DFT results

Crystal & Case & Theory & Remark & log10 of an upper bound on the high-pressure rate constant in s⁻¹ at 200 °C & log10 of an upper bound on the high-pressure rate constant in s⁻¹ at 300 °C & log10 of an upper bound on the high-pressure rate constant in s⁻¹ at 400 °C \\
\hline
the gas-phase reaction B(CH2SiMe3)Cl2 → BCl2 + CH2SiMe3 & - & a collision-limit estimate on ωB97M(2)//PBE0-D3(BJ) & not checked against measurements & -30.4 & -21.5 & -15.3 \\
gas-phase reaction Al(NH2)2(NMe2) → Al(NH2)2 + NMe2 & - & a collision-limit estimate on CCSD(T)//PBE0-D3(BJ) & not checked against measurements & -23.7 & -16.2 & -11.0 \\
gas-phase reaction Si(OH)(OMe)3 → Si(OMe)3 + OH & - & a collision-limit estimate on ωB97M(2)//PBE0-D3(BJ) & not checked against measurements & -45.3 & -34.3 & -26.5 \\
the gas-phase reaction Ga(OEt)3 → Ga(OEt)2 + OEt & - & a collision-limit estimate on ωB97M(2)//PBE0-D3(BJ) & not checked against measurements & -20.6 & -13.4 & -8.3 \\
gas-phase reaction WI5 → WI4 + I & - & a collision-limit estimate on CCSD(T)//PBE0-D3(BJ) & not checked against measurements & 2.9 & 5.1 & 6.7 \\
the gas-phase reaction AlMeCl2 → AlMeCl + Cl & - & a collision-limit estimate on ωB97M(2)//PBE0-D3(BJ) & not checked against measurements & -37.7 & -28.2 & -21.5 \\
gas-phase reaction Li(allyl) → Li + allyl & - & a collision-limit estimate on PBE0-D3(BJ) & not checked against measurements & -5.6 & -1.8 & 0.9 \\
gas-phase reaction SiMe3(iPr) → SiMe3 + iPr & - & a collision-limit estimate on ωB97M-V//PBE0-D3(BJ) & not checked against measurements & -19.9 & -13.0 & -8.1 \\
gas-phase reaction [Mo(OH)4]2 → 2 Mo(OH)4 & - & a collision-limit estimate on ωB97M-V//PBE0-D3(BJ) & not checked against measurements; a ground state's spin is unsure & 0.4 & 3.9 & 6.3 \\
gas-phase reaction Sc(EtCp)3 → Sc(EtCp)2 + EtCp & - & a collision-limit estimate on PBE0-D3(BJ) & not checked against measurements & -10.1 & -4.7 & -0.8 \\
the gas-phase reaction InCl2(hfac) → InCl2 + hfac & hfac: hexafluoroacetylacetonato & a collision-limit estimate on ωB97M-V//PBE0-D3(BJ) & not checked against measurements & -19.6 & -12.5 & -7.5 \\
gas-phase reaction AlCl3(OH2) → AlCl3 + H2O & - & a collision-limit estimate on PBE0-D3(BJ) & not checked against measurements & 4.5 & 6.6 & 8.0 \\
the gas-phase reaction SnMe3(SiH3) → SnMe2(SiH3) + Me & - & a collision-limit estimate on ωB97M-V//PBE0-D3(BJ) & not checked against measurements & -12.8 & -7.3 & -3.5 \\
gas-phase reaction Si(vinyl)(NMe2)3 → Si(NMe2)3 + vinyl & - & a collision-limit estimate on ωB97M-V//PBE0-D3(BJ) & not checked against measurements & -27.6 & -19.3 & -13.5 \\
gas-phase reaction Nb(NtBu)Me3 → Nb(NtBu)Me2 + Me & - & a collision-limit estimate on r²SCAN-D4//PBE0-D3(BJ) & not checked against measurements & -13.2 & -7.6 & -3.7 \\
gas-phase reaction NbOI3 → NbOI2 + I & - & a collision-limit estimate on ωB97M(2)//PBE0-D3(BJ) & not checked against measurements & -15.4 & -9.7 & -5.7 \\